| Compound | Space group | System | Method | Remark | Result |
|---|---|---|---|---|---|
| monoclinic Cu2ZnSiS3Se | Cm, monoclinic | (010) slab, 7.4 Å film | r2SCAN | - | E_vac − E_VBM 5.8 eV |
| orthorhombic Rb2CuTaSe4 | Fddd, orthorhombic | (010) slab, 13.8 Å film | HSE06 | - | E_vac − E_VBM 5.0 eV |
| tetragonal PdNi4Cu4 | I4/mmm, tetragonal | (001) slab, 5.3 Å film | r2SCAN+rVV10 | - | net magnetic moment μ 0.3 Bohr magnetons per atom |
| PrZnSbO | P4/nmm | (100) surface, 8.2 Å film | PBEsol | - | mean nearest-neighbour (NN) spacing 2.414 Å; distance between the top and bottom atomic planes of the slab 6.689 Å; shortest interatomic distance d_min 2.178 Å |
| monoclinic Cd2SnBr6 | C2/m, monoclinic | freestanding sheet, 1 layer | r2SCAN+D3(BJ) | - | cleaving energy 0.2 J/m^2 |
| trigonal ordered BeCd0.25Zn0.75Te2 | P3m1, trigonal | - | HSE06 | - | ΔE_f -0.5 eV/atom |
| orthorhombic distrontium cuprate | Immm, orthorhombic | Bi_Cu, 1 in 5 | HSE06 | doubtful: the average over energy may be far from the value at the Fermi level itself, and can even change the other way | DOS within ~0.4 eV of E_F 0.103 states/eV per atom |
| tetragonal ordered BeSn0.5Si0.5As2 | I-4, tetragonal | - | r2SCAN | - | ΔE_f -0.3 eV/atom |
| rhombohedral Zr3O | R-3c, rhombohedral | Cl_O, 1 in 8 | MACE-MPA-0 (machine-learned potential) | - | ΔE_sub 4.6 eV |
| tetragonal CrRu2Zn | P4/mmm, tetragonal | - | HSE06 | doubtful: it includes the strain energy of another functional's geometry | ΔE_f 0.2 eV/atom |
| Sr2CaP4 | Fdd2 | (010) surface, 8.6 Å film | r2SCAN | - | calculated smallest direct gap 1.271 eV |
| Ca2Pd5PtAl4 | Cmmm | - | SevenNet-0 (machine-learned potential) | - | G_VRH 38.33 GPa; Young's modulus (Voigt–Reuss–Hill average) 103.0 GPa; highest phonon frequency at q = 0 for the cell used in the calculation 363.5 cm-1; ν_VRH 0.344; longitudinal wave speed c_L in a polycrystal 4.797 km s⁻¹; transverse elastic wave velocity in the polycrystal 2.339 km s⁻¹ |